Calculated properties

BiPd5Mn (P4/mmm, No. 123), neutral manganese-on-palladium antisite (10-fold site), supercell size: 28 atoms by DFT (PBEsol) -> density of states within about 0.4 eV of the Fermi level 0.445 states/eV per atom, spin polarisation near the Fermi level 10.37 %, net spin moment of the cell 22.47 μB, largest spin moment on one atom 3.990 μB
Al3ZnMg3Ge2 (P31m, No. 157), neutral vacancy on the aluminum sublattice, supercell size: 27 atoms by DFT (PBEsol) -> density of states within about 0.4 eV of the Fermi level 0.296 states/eV per atom